First-principles data

compound	system	method	remark	ground-state q_Bader(C) [e]	C Bader charge (core-hole state, incl. hole charge) [e]	ΔN_Bader of the adsorbate (core-hole state minus ground state, overestimates charge transfer)	max–min spread in initial-state C 1s chemical shifts among like atoms [eV]
(-111) face of monoclinic-phase ZrO2 hydroxylated to 2.3 terminal and 2.3 bridging OH nm⁻² with 2.3 coadsorbed H2O nm⁻²	C atom (in C2H6In; bonded to 3 H and In; one of 2 alike) of the adsorbed product of the step O-H* + InMe3 → O-InMe2* + CH4, coverage 0.75 per nm²	r²SCAN on r²SCAN+rVV10 geometries	the product may have lower forms	-0.34	-1.18	0.13	0.15